First-principles data

methylated a-SiO2 (SiOCH model) with 2.8 Si-CH3 and 1.4 OH per nm², reaction O-H* + benzaldehyde → O-(benzaldehyde·H)*, 1.45 nm² cell; r2SCAN+rVV10 (remark: one patch of a glass that a learned potential made; the slab may have a lower form); length of the new H-O bond in the product 0.96 Å; length of the new C-O bond in the product 1.44 Å